Simulation summary

* Ti6SnPb [Amm2, no. 38]: hybrid DFT (HSE06) (remark: doubtful: it includes the strain energy of another functional's geometry) alloy formation enthalpy from the Cmcm parent compounds Ti3Sn and Ti3Pb 1.626 meV per atom
* Ti12Sn3Pb [Imm2, no. 44]: SOGGA11 (remark: doubtful: it includes the strain energy of another functional's geometry) alloy formation enthalpy from the Cmcm parent compounds Ti3Sn and Ti3Pb -0.017 meV per atom